Calculated properties

formula & symmetry & method & evGW0 direct band gap [eV] \\
\hline
AlLaO6ScY & #4 & evGW0 from r2SCAN & 7.99 \\